r²SCAN ΔSCF on r²SCAN+rVV10 geometries predicts that a surface Hf atom (bonded to 5 O and F, and to N of the adsorbate; 3.3 Å below the adsorbate-free surface's top heavy atom) beside intact adsorbed Hf(NMe2)4 on a-HfO₂ (6.7 F/nm²) (θ = 0.84 nm⁻²) (remark: its lab check passed, but had no case like this; one small patch, and a learned potential made the glass; the surface is metastable, as it has a lower form; its calibration, in a metal, may not carry over; less sure for a transition metal in a compound) has a Hf 4f7/2 core-level binding energy (CLBE, from the surface's pre-adsorption vacuum level, aligned to one measured peak) of 22.29 eV.